Calculated properties

crystal & system & method & remark & reaction energy for infinitely separated reactants and products [eV] \\
\hline
Si dangling bond back-bonded to two Si and one O near the Al$_2$O$_3$/Si(001) interface & 0.6 Å into the Si from interface 1, the upper (001) face of Si against Al2O3, total charge 0, reaction: Si• + HF → Si-F + H & HSE06 & one path at one site in one model; not checked against measurements & 0.18 \\
an N dangling bond (backed by three Ga) near the interface of Al2SiO5 on GaN(0001) & 1.1 Å into the GaN from interface 2, the N face, (000-1), of GaN against Al2SiO5, total charge 0, reaction: N• + H2 → N-H + H & r²SCAN & one path at one site in one model; not checked against measurements & -0.13 \\
polar-face SiO$_2$/4H-SiC interface with a hollow-site C adatom dangling bond backed by three Si (model 4) & 0.5 Å into the amorphous SiO2 from interface 1, the Si face, (0001), of 4H-SiC against SiO2, total charge 0, reaction: C• + H2 → C-H + H & HISS & one path at one site in one model; the same calculation in HSE06 missed its lab check & -0.16 \\
three-coordinate Si site (bonded to 2 Si and 1 O) close to the interface in the Si(001)/nitrided SiO$_2$ IL/HfO$_2$ stack & 0.4 Å into the Si from interface 4, the lower (001) face of Si against SiO2, total charge 0, reaction: Si• + H2 → Si-H + H & HSE06 & one path at one site in one model; this method missed its lab check & 0.88 \\
a Ga dangling bond (backed by two As and one O) near the interface of Al2O3 on cation-terminated In0.5Ga0.5As(001) & 0.5 Å into the In0.5Ga0.5As from interface 2, the lower cation-terminated (001) face of In0.5Ga0.5As against Al2O3, total charge 0, reaction: Ga• + HF → Ga-F + H & RPBE & one path at one site in one model; not checked against measurements & 1.00 \\